According to DFT (r2SCAN), RbAcH2F6 (space group C2/c) has a nearest neighbours (H–F) of 1.11 Å, a nearest neighbours (Ac–F) of 2.52 Å and a nearest neighbours (Rb–F) of 2.73 Å. According to r2SCAN+U, Al4NiZnO8 (space group R3m) has a nearest neighbours (Al–O) of 1.90 Å, a nearest neighbours (Zn–O) of 1.94 Å and a nearest neighbours (Ni–O) of 1.95 Å. At the r2SCAN+rVV10 level, AgRhBa4 (space group C2/c) shows a nearest neighbours (Ba–Rh) of 2.84 Å and a nearest neighbours (Ba–Ag) of 3.40 Å. According to DFT (r2SCAN), Pd2PtP (space group Pnma) has a nearest neighbours (Pt–P) of 2.28 Å and a nearest neighbours (Pd–P) of 2.32 Å. At the DFT (r2SCAN) level, Zr4SiC2P (space group P-6m2) shows a nearest neighbours (Zr–C) of 2.33 Å, a nearest neighbours (Zr–P) of 2.65 Å and a nearest neighbours (Zr–Si) of 2.84 Å. At the DFT (r2SCAN) level, Sc3P2Se (space group I4/mmm) shows a nearest neighbours (Sc–P) of 2.62 Å and a nearest neighbours (Sc–Se) of 2.68 Å. According to DFT (r2SCAN), Pa4TlLi3S12 (space group Im-3) has a nearest neighbours (Li–S) of 2.61 Å, a nearest neighbours (Pa–S) of 2.64 Å and a nearest neighbours (Tl–S) of 3.53 Å. According to r2SCAN+rVV10, C8H12BGaIN4S2 (space group C2/m) has a nearest neighbours (C–H) of 1.08 Å, a nearest neighbours (B–H) of 1.20 Å, a nearest neighbours (C–N) of 1.35 Å, a nearest neighbours (C–S) of 1.73 Å, a nearest neighbours (Ga–S) of 2.32 Å and a nearest neighbours (Ga–I) of 2.61 Å. At the DFT (r2SCAN) level, Sn2Ni4Y (space group I4/mcm) shows a nearest neighbours (Ni–Ni) of 2.47 Å, a nearest neighbours (Ni–Sn) of 2.51 Å and a nearest neighbours (Y–Ni) of 2.99 Å. At the DFT (r2SCAN) level, Ni3CoLa2Ge4 (space group P-4m2) shows a nearest neighbours (Ni–Ge) of 2.41 Å, a nearest neighbours (Co–Ge) of 2.42 Å and a nearest neighbours (La–Ge) of 3.20 Å. According to r2SCAN+rVV10, HgMgCaCl6 (space group P-31c) has a nearest neighbours (Mg–Cl) of 2.50 Å, a nearest neighbours (Hg–Cl) of 2.67 Å and a nearest neighbours (Ca–Cl) of 2.74 Å. At the DFT (r2SCAN) level, Sc3Ru2Zn (space group P-3m1) shows a nearest neighbours (Sc–Ru) of 2.69 Å and a nearest neighbours (Sc–Zn) of 2.80 Å. At the DFT (r2SCAN) level, Al2Cu5Si (space group Pbam) shows a nearest neighbours (Cu–Si) of 2.50 Å and a nearest neighbours (Cu–Al) of 2.55 Å. At the DFT (r2SCAN) level, CdFe13Pr6 (space group I4/mcm) shows a nearest neighbours (Fe–Fe) of 2.44 Å, a nearest neighbours (Pr–Fe) of 3.08 Å and a nearest neighbours (Pr–Cd) of 3.40 Å. According to DFT (r2SCAN), RhAgSe2 (space group R-3m) has a nearest neighbours (Ag–Se) of 2.49 Å and a nearest neighbours (Rh–Se) of 2.49 Å. According to r2SCAN+rVV10, Tl2NaBr3 (space group Immm) has a nearest neighbours (Na–Br) of 2.94 Å and a nearest neighbours (Tl–Br) of 3.23 Å.